{"compound": "reconstructed bare monoclinic HfO2(001) with O then replaced by 2 F at 2.8 per nm²", "system": "recoil ejection of HfF3 from the surface, kick along the outward normal to the group HfF3 as a whole with ligands that it shared with its neighbours, which has 4 Hf-O and 3 F-Hf bonds to the surface and whose Hf lies 1.60 Å below the highest atom, 1.06 nm² cell at 0 K", "method": "r2SCAN", "mean Hf-O bond length between it and the substrate before the kick [angstrom]": 2.11, "mean F-Hf bond length between it and the substrate before the kick [angstrom]": 2.13, "mean r(Hf-F) in the group before the kick [angstrom]": 2.11, "group Bader charge q_Bader before recoil [e]": 0.48, "pre-recoil Bader charge Q_B of the Hf that receives the kick [e]": 2.71, "mean partial charge from Bader analysis on the hafnium attached to it before momentum transfer [e]": 2.63}